Calculated properties

Formula	Case	Functional	Remark	Minimum B-Co distance from the solute [angstrom]	Minimum B-Si distance from the solute [angstrom]	Bader partial charge of the B impurity atom [e]	B solute Voronoi volume [Å^3]
interstitial B at the Σ9 (221)[1-10] symmetric tilt grain boundary in fluorite CoSi2	lowest-energy site, one solute atom per 1.27 nm²	DFT-r2SCAN	-	1.86	2.22	-0.53	10.7
boron substituted for silicon at the coincidence interface between silicon-terminated CoSi₂(111) and ruthenium (0001)	energetically most stable site, one solute per 0.86 nm², matched 7:13 in surface cells, 5.2° rotated, Ru at 2% and 2% strain	DFT-r2SCAN	an idealized interface, with no sites tried inside the Ru	2.07	2.19	-0.49	10.3